Simulation summary

When MoF<sub>6</sub>(ads) on C<sub>2</sub>H<sub>5</sub>-precovered Mo(110) with a C<sub>2</sub>H<sub>5</sub> areal density of 3.6 × 10^14 cm⁻² (1.12 nm² cell) is calculated with rev-vdW-DF2 (remark: this method missed its lab check on clean surfaces; the layer rearranges into a higher form than its reference, and a lower one may exist), the adsorbate binding energy (negative = attractive) is -3.06 eV.

When Ti(NMe2)4 adsorbed on bare MgO(100) (coverage 0.71 per nm², intact) is calculated with RPBE-D3//r2SCAN+rVV10 (remark: not checked against measurements), the electronic adsorption energy ΔE<sub>ads</sub>, exothermic negative is -1.55 eV.

When e + Ta(NH<sub>2</sub>)<sub>3</sub> → NH<sub>2</sub> + Ta(NH<sub>2</sub>)<sub>2</sub>+ + 2e (dissociative ionization, gas phase) is calculated with ωB97M-V//ωB97X-D3(BJ) (remark: not checked against measurements; a ground state's spin is unsure), the thermochemical threshold at 0 K is 10.76 eV.

When AlB2 [P6/mmm] is calculated with LAK (remark: not checked against measurements), the total Fermi surface area, summed over both spins is 33.5 Å⁻², the Fermi velocity averaged over the Fermi surface is 16.1 ×10⁵ m/s and the electronic density of states at the Fermi energy, N(E<sub>F</sub>) is 0.115 states/(eV atom).

When NiPdP [P-62m, hexagonal] (r2SCAN structure) is calculated with r2SCAN + spin-orbit coupling + Boltzmann transport with a constant relaxation time (remark: the same calculation in r2SCAN missed its lab check on Hall coefficients for a constant mean free path; a component's sign depends on the scattering that is assumed), the ordinary R<sub>H</sub> at 295 K (H ∥ a, low-field limit, negative if electron-like) is 2.05 ×10⁻¹⁰ m³/C, the low-field ordinary Hall coefficient R<sub>H</sub> at 295 K for B ∥ c is -0.982 ×10⁻¹⁰ m³/C and the ordinary R<sub>H</sub> at 295 K (low-field limit, directional average, negative if electron-like) is 1.04 ×10⁻¹⁰ m³/C.

When an O vacancy near the interface of amorphous SiO2 on amorphous InGaZnO4 (2.2 Å into the amorphous InGaZnO4 from interface 2, total charge +2, reaction: H in the O vacancy + H on a nearby anion → the vacancy + H2) is calculated with r²SCAN (remark: one path at one site in one model; not checked against measurements), the activation energy for the reverse reaction, E<sub>a</sub>,r is 0.09 eV.

When the half-reaction [SbCl(OH)<sub>5</sub>]⁻(aq) + 2 H⁺(aq) + 2 e⁻ → [SbCl(OH)<sub>3</sub>]⁻(aq) + 2 H<sub>2</sub>O is calculated with r2SCAN-D4/SMD//B3LYP-D4 with 12 explicit outer waters (remark: the method's mean absolute error on like measurements is 0.30 V), the E⁰ vs. standard hydrogen electrode is 0.50 V.

When the reaction SiHF2* → SiHF* + F* on Ni/Si-terminated NiSi(010) (axes b < a < c) is calculated with RPBE//rev-vdW-DF2, the activation energy from the adsorbed reactant is 0.29 eV.